We ran DFT (PBE) on YNbO4 [P2/c, monoclinic] and found that its direction-averaged hole mass mh (harmonic mean) is 1.750 m₀.

We ran DFT (PBEsol) on V6CoNi [Pm-3] and found that its unit-cell edge length a is 4.596 angstrom, its theoretical density is 7.238 g/cc, its average nearest-neighbor distance is 2.358 angstrom and its mean Co–neighbor distance (12 nearest neighbors) is 2.567 angstrom.

When the (100) surface of MnP [Pnma] (7.8 Å film) is calculated with r2SCAN meta-GGA (remark: doubtful), the workfunction is 4.97 eV.

We ran DFT (PBE) on Ta3Ge2Si4 [C2, monoclinic] and found that its minimum distance between any two atoms is 2.563 angstrom.